Simulation summary

BaPt₂Al₂ (space group P4/nmm) was studied in DFT-r2SCAN, where its magnetic moment equals 0.00 μB/atom.

PtI₂ (platinum(II) iodide) (space group C2/m) was studied in r2SCAN+D4, where its magnetic moment equals 0.00 μB/atom.

Within DFT-r2SCAN, CuPd₃O₃ (space group Pm-3m) is found to have a magnetic moment of 0.15 μB/atom.

Within r2SCAN+D4, AsI₃ (arsenic triiodide) (space group P6₃/mmc) is found to have a magnetic moment of 0.00 μB/atom.

SrCaO₂ (space group R-3m) was studied in DFT-HSE06, where its magnetic moment equals 0.00 μB/atom.

Within DFT-r2SCAN, Li3IBr2 (space group Cmc21) is found to have a magnetic moment of 0.00 μB/atom.

Within r2SCAN+rVV10, La2ZnAl3 (space group R-3m) is found to have a magnetic moment of 0.00 μB/atom.

Within rev-vdW-DF2, ZrI (space group P4/nmm) is found to have a magnetic moment of 0.00 μB/atom.

AlAsO₄ (aluminum arsenate) (space group I4₁md) was studied in DFT-HSE06, where its magnetic moment equals 0.00 μB/atom.

Li₂BeF₄ (FLiBe) (space group Fd-3m) was studied in r2SCAN+rVV10, where its magnetic moment equals 0.00 μB/atom.

Hf₃PdPt₂Sn₃ (space group P3m1) was studied in r2SCAN+rVV10, where its magnetic moment equals 0.00 μB/atom.

ThTe (thorium monotelluride) (space group Pm-3m) was studied in DFT-r2SCAN, where its magnetic moment equals 0.00 μB/atom.

B₂O₃ (boron trioxide) (space group P3₂) was studied in DFT-r2SCAN, where its magnetic moment equals 0.00 μB/atom.

Within DFT-PBEsol, Cs3SbSe3 (space group P213) is found to have a magnetic moment of 0.00 μB/atom.

EuTe₂ (europium ditelluride) (space group P4/nmm) was studied in r2SCAN+rVV10 (remark: the magnetic order is undecided), where its magnetic moment equals 2.15 μB/atom.

LuMn₃B₂ (space group P6/mmm) was studied in DFT-r2SCAN, where its magnetic moment equals 1.10 μB/atom.

Within DFT-HSE06, CaO₂ (calcium peroxide) (space group I4/mmm) is found to have a magnetic moment of 0.00 μB/atom.

Sc₂Mo₂AlC₂N (space group P6₃/mmc) was studied in DFT-PBEsol, where its magnetic moment equals 0.00 μB/atom.

Within r2SCAN+rVV10, In₃AlSe₅S (space group P1) is found to have a magnetic moment of 0.00 μB/atom.

MgHgPb (space group I4mm) was studied in DFT-r2SCAN, where its magnetic moment equals 0.00 μB/atom.

CsBiRe₂O₉ (space group P-1) was studied in DFT-r2SCAN, where its magnetic moment equals 0.00 μB/atom.

Within DFT-PBEsol, LiSnBr₃ (space group R3c) is found to have a magnetic moment of 0.00 μB/atom.

Within DFT-r2SCAN, Pt₅GaAs (space group P4/mmm) is found to have a magnetic moment of 0.00 μB/atom.

Within DFT-r2SCAN, RhO₂ (rhodium dioxide) (space group P4₂/mnm) (remark: the magnetic order is undecided) is found to have a magnetic moment of 0.24 μB/atom.